## (1 0 0)-oriented cubic Al2Th surface in #227
r2SCAN results
E_vac − E_F: 3.4 eV

## rhombohedral AlB in #160
r2SCAN results
root mean square Fermi velocity: 13.54 10⁵ m/s
plasma energy along the a direction: 7.98 eV
ω_p,b: 7.98 eV
Drude plasma frequency for E ∥ c: 9.28 eV

## rhombohedral CaO12P3TiV in #161
HSE06 results
remark: without scattering by spins
κ_L along a at 300 K (HSE06, BTE): 2.61 W/(m·K)
lattice thermal conductivity along the b axis at 300 K from the Boltzmann transport equation with HSE06: 2.73 W/(m·K)
lattice thermal conductivity along the c axis at 300 K (BTE, HSE06): 2.60 W/(m·K)
Tr(κ_L)/3 of the isotope-pure crystal at 300 K from the phonon Boltzmann equation with HSE06: 2.64 W/(m·K)
lattice thermal conductivity along the most conductive direction at 300 K from the Boltzmann transport equation with HSE06: 2.73 W/(m·K)

## rhombohedral IrO6Y3 in #148
Boltzmann equation in r²SCAN results
ratio of coherence conductivity κ_c to total lattice thermal conductivity κ_L at 300 K (BTE with the r2SCAN functional): 4.99 %
ratio of maximum to minimum directional lattice thermal conductivity at 300 K from the Boltzmann transport equation with the r2SCAN functional: 1.46
worst-direction phonon thermal conductivity k_ph at 300 K (Boltzmann transport, r2SCAN): 6.50 W/(m·K)
mean relative phonon linewidth at 300 K (r2SCAN): 1.4 %
average κ_L at 300 K (BTE, r2SCAN): 8.49 W/(m·K)

## rhombohedral ordered GeTe0.875Se0.125 in #160
r²SCAN+rVV10 results
B_0: 37 GPa

## rhombohedral ordered In1.5Al0.5O3 in #146
r2SCAN results
cell volume per atom: 12 A^3/atom

## (1 1 2)-oriented tetragonal Al4Li8Sr surface in #139
r2SCAN results
E_vac − E_F: 3.1 eV

## Sc5GaTe4 in I4/m
r²SCAN+rVV10 results
D_calc: 5.45 g/cc
energy relative to the most stable decomposition products: 35 meV/atom
cohesive energy: 4.60 eV atom⁻¹
electronic density of states at the Fermi level N(E_F): 0.44 per eV per atom